DFT results

β-Ag$_{2}$Te (space group P2$_{1}$/c) by PBEsol => enthalpy of formation -0.04 eV atom⁻¹ [lab value: formation enthalpy = -36 kJ/mol, or -0.124 eV/atom (monoclinic, 298 K)]